Computed values

Compound  Space group  Functional  Remark  Result
orthorhombic Pd2Ru3Sc6  Immm  DFT (LDA)  -  formation energy -0.64 eV/atom
monoclinic SnPb2ZnS4  C2/m  DFT (r2SCAN)  doubtful: it relaxed to a cell whose proportions differ from the given one's by over 8%  bulk modulus 30 GPa